Computed values

r²SCAN predicts that I substituting for Se in MnSe (space group C2/m) (under +2% of biaxial strain in the (11-20) plane, 1 in 18) (remark: doubtful) has a net spin moment of the cell of 0.000 μB and a largest spin moment on one atom of 4.300 μB.

DFT-LDA predicts that Si-site Sb (Sb_Si) in beta-silicon nitride (on 1 of 12 sublattice sites) (remark: doubtful: it includes the strain energy of another functional's geometry) has a substitution energy of 7.5 eV.

PBE+D3(BJ) gives the (100) surface of InAlO3 (space group C2/m) (18.9 Å film) an electron affinity of 4.2 eV.

HSE06@PBE gives the (110) surface of chalcopyrite InGaP2 (film thickness 8.0 Å) an electron affinity of 3.7 eV.

optB88-vdW predicts that the (010) surface of TiVSi4 (space group Amm2) (film thickness 3.5 Å) (remark: doubtful: it includes the strain energy of another functional's geometry) has a surface energy of 2.1 J/m2.

GGA-PBEsol predicts that the (010) surface of GaAlS3 (space group Cc) (film thickness 9.6 Å) has a calculated band gap of 2.1 eV.

MACE-MPA-0 (machine-learned potential) predicts that Ni7Si4 (space group P-6m2) has an elastic constant C44 of 50.85 GPa and a Poisson's ratio (Hill average) of 0.348.

GGA-PBEsol gives the (11-20) surface of KHgSb (space group P63/mmc) (film thickness 9.6 Å) a mean distance to the nearest neighbour of 2.936 Å, a distance between the film's outermost nuclei of 7.760 Å and a shortest distance between two atoms of 2.650 Å.

GGA-PBE predicts that B-site Si (Si_B) in KBBF (KBe2BO3F2) (on 1 of 4 sublattice sites) has a net spin moment of the cell of 1 μB and a largest spin moment on one atom of 0.250 μB.

r²SCAN+D3(BJ) predicts that a neutral Se vacancy (site 5 of 6) in SnPt3S2Se6 (space group P3m1) (36-atom cell, from the pure elements) has a formation energy of 2.1 eV.

GGA-PBEsol gives the (100) surface of Sr2HfSnO6 (space group I4/m) (5.7 Å film) an ionization energy of 5.4 eV.

GGA-PBEsol predicts that the (100) surface of Al2B3N5 (space group C2) (film thickness 6.3 Å) has a mean distance to the nearest neighbour of 1.534 Å, a distance between the film's outermost nuclei of 5.142 Å and a shortest distance between two atoms of 1.442 Å.

GGA-PBE predicts that the (010) surface of TiIrSi2 (space group Pmc21) (film thickness 9.3 Å) has a mean distance to the nearest neighbour of 2.406 Å, a distance between the film's outermost nuclei of 8.814 Å and a shortest distance between two atoms of 2.321 Å.

DFT-LDA predicts that HfZr2TiNbN5 (space group Imm2) (remark: doubtful: it includes the strain energy of another functional's geometry) has an energy of mixing from HfTi3NbN5 and HfZr3NbN5 in the Imm2 structure of 16.55 meV/atom.

SevenNet-0 (machine-learned potential) predicts that the (100) surface of In2O3 (space group C2/m) (17.4 Å film) has a surface energy of 0.7 J/m2.

r²SCAN predicts that the (100) surface of LiC (space group Immm) (film thickness 5.4 Å) has a surface energy of 0.6 J/m2.

RPBE gives a sheet of HfTaS2TeSe (remark: doubtful) a density of states within about 0.4 eV of the Fermi level of 0.388 states/eV per atom.

GGA-PBEsol gives the (11-20) surface of BaPtSb (space group P-6m2) (film thickness 4.5 Å) a density of states within about 0.2 eV of the Fermi level of 0.902 states/eV per atom.

GGA-PBE gives the (100) surface of InGaSTe (space group Pmn21) (film thickness 8.2 Å) (remark: doubtful: it includes the strain energy of another functional's geometry) a surface energy of 0.1 J/m2.

GGA-PBEsol predicts that RuCoGeSi (space group P21) has a net magnetic moment of 0.2 μB/atom.

PET-MAD-S 1.6 (machine-learned potential) gives a neutral As monovacancy (V_As) (next to 4 In) in InGaNAs (space group P3m1) (32-atom simulation cell, with respect to the elemental phases) a formation energy of 0.1 eV.

PET-MAD-S 1.6+D3(BJ) (machine-learned potential) gives the (010) surface of Ga5AlP6 (space group Cm) (film thickness 5.8 Å) a surface energy of 1.1 J/m2.

PW91 predicts that the (010) surface of Cd3SSeTe (space group Imm2) (film thickness 6.6 Å) (remark: doubtful: it includes the strain energy of another functional's geometry) has a surface energy of 0.3 J/m2.

GGA-PBE predicts that CrMoCN (space group P3m1) (remark: doubtful) has an elastic constant C13 of 185.5 GPa, an elastic constant C33 of 810.0 GPa, an elastic constant C44 of 261.1 GPa, a Poisson's ratio (Hill average) of 0.225, a longitudinal speed of sound in a polycrystal of 9.106 km/s and a transverse speed of sound in a polycrystal of 5.426 km/s.